First-principles data

Fe2Ge (P-62m), (10-10) surface, 17.1 Å film by DFT-PBEsol -> density of states within about 0.2 eV of the Fermi level 0.767 states/eV per atom, spin polarisation near the Fermi level -57.48 %, largest spin moment on one atom 2.550 μB
orthorhombic CuCs2As (Cmcm) by MS-PBEl -> hole mass (harmonic mean over directions) 1.309 m_e
InTe (C2/m), neutral In vacancy (site 1 of 3), 36-atom cell, In-rich by optB88-vdW (remark: doubtful: it includes the strain energy of another functional's geometry) -> formation energy 2.23 eV
hexagonal TiSiO4 (P6_3mc), (10-10)-oriented surface, 4.8 Å film by DFT-PBEsol -> ionization energy 6.28 eV
SnZrO3 (R-3), sheet, 3 layers by TASK -> ionization energy 5.24 eV
tetragonal Co3RhMn4 (I4/mmm), (100)-oriented surface, 8.1 Å film by DFT-PBEsol -> density of states within about 0.2 eV of the Fermi level 1.091 states/eV per atom, spin polarisation near the Fermi level 29.82 %, largest spin moment on one atom 3.357 μB
tetragonal Ta5Te4 (I4/m) by DFT-r2SCAN (remark: doubtful: it relaxed to a cell whose proportions differ from the given one's by over 8%) -> density of states within about 0.4 eV of the Fermi level 0.442 states/eV per atom, shear modulus (Hill average) 28.49 GPa, Young's modulus (Hill average) 73.71 GPa, elastic constant C11 84.15 GPa, elastic constant C12 54.74 GPa, elastic constant C13 36.08 GPa
orthorhombic Cd3MgTe4 (Pmm2), Mn substituting for Cd (site 1 of 2), 1 in 12 by SOGGA11 -> net spin moment of the cell 5 μB, largest spin moment on one atom 4.321 μB